{"compound": "GeC2O6", "space_group": "C222, No. 21", "method": "GGA-PBEsol", "CBM effective mass [m0]": 0.76}
{"compound": "ZnMgO2", "space_group": "R-3m, No. 166", "method": "WC", "CBM effective mass [m0]": 0.26}
{"compound": "TlPbI3", "space_group": "Cmcm", "system": "+3% shear strain between [001] and [100]", "method": "GGA-PBE", "CBM effective mass [m0]": 0.37}
{"compound": "GeBi2Sb2Te7", "space_group": "P3m1, No. 156", "method": "GLLB-SC", "CBM effective mass [m0]": 0.13}
{"compound": "TaLi2AsO6", "space_group": "R3, No. 146", "method": "vdW-DF", "CBM effective mass [m0]": 0.72}
{"compound": "Al2InAs3", "space_group": "Cm, No. 8", "system": "cell parameters taken from InAl2P3", "method": "GGA-PBE", "remark": "doubtful", "CBM effective mass [m0]": 0.31}
{"compound": "AlPO4", "space_group": "I-4", "system": "+2.4% uniaxial strain along [110], other dimensions held", "method": "AM05", "CBM effective mass [m0]": 1.46}
{"compound": "GeSi3O8", "space_group": "Fmm2, No. 42", "system": "6 GPa", "method": "GGA-PBEsol", "CBM effective mass [m0]": 0.64}
{"compound": "AgLiCs2Cl4", "space_group": "P4mm, No. 99", "method": "rSCAN", "CBM effective mass [m0]": 0.40}
{"compound": "cubic tricesium antimonide", "system": "+2.4% [110] uniaxial strain", "method": "GGA-PBEsol", "CBM effective mass [m0]": 0.16}
{"compound": "TiZrMn2O6", "space_group": "R3, No. 146", "method": "LAK", "CBM effective mass [m0]": 2.58}
{"compound": "Ta2ScYO8", "space_group": "P2, No. 3", "system": "-0.8% isotropic strain within the (001) plane", "method": "AM05", "remark": "doubtful", "CBM effective mass [m0]": 2.89}
{"compound": "GeSi2O6", "space_group": "C222, No. 21", "system": "uniaxially strained by +1% along [100], zero transverse strain", "method": "GGA-PBE", "CBM effective mass [m0]": 0.54}
{"compound": "Zr4HfO10", "space_group": "R-3m", "system": "+2% biaxial strain in the (0001) plane", "method": "GGA-PBE", "CBM effective mass [m0]": 0.87}
{"compound": "Ti2HfSiO8", "space_group": "Pm, No. 6", "method": "vdW-DF2", "CBM effective mass [m0]": 1.28}
{"compound": "Ga2AlIn3N6", "space_group": "P31m, No. 157", "system": "+3% [0001] uniaxial strain", "method": "GGA-PBEsol", "CBM effective mass [m0]": 0.07}